Computed values

r²SCAN run on Ba2RuIrGa6 (space group #225) finished: highest NQR line (Ga) = 42.6 MHz
r²SCAN run on K2LaReO6 (space group Fm-3m) finished: highest NQR line (O) = 0.230 MHz
r²SCAN run on Ba2ScIrO6 (space group #225) finished: highest NQR line (O) = 1.49 MHz
r2SCAN+rVV10 run on double perovskite Cs2AgInBr6 (space group #225) finished: highest NQR line (Br) = 116 MHz